crystal	system	theory	remark	O 1s XPS peak position on a binding-energy scale zeroed at the adsorbate-free surface's vacuum level and calibrated with one measured line [eV]	O 1s core-level shift with respect to the substrate line [eV]
α-cristobalite SiO₂ (101) with silanol number αOH = 4.9 nm⁻² (single silanols)	surface O atom (bonded to Si, and to Si of the adsorbate; 0.1 Å above the adsorbate-free surface's top heavy atom) beside the adsorbed product of the step O-H* + Si2H6 → O-SiH3* + SiH4, coverage 0.61 per nm²	PBEsol ΔSCF on r2SCAN+rVV10 geometries	its lab check passed, but had no case like this; the product may have lower forms	537.97	0.03